First-principles data

Formula  Space group  Case  Theory  Remark  Result
Bi₂Mn₂Eu  P3̄m1  -  SOGGA  not the ground state  average DOS within approximately ±0.2 eV of the Fermi level 1.621 states/eV per atom; spin polarisation near the Fermi level -18.78 %; largest atomic spin magnetic moment 6.581 Bohr magnetons
MgGe2  R-3m  on the lattice of MgSi2  DFT-LDA  -  average DOS within approximately ±0.2 eV of the Fermi level 0.311 states/eV per atom; mean Fermi velocity ⟨v_F⟩ 7.721 10⁵ m/s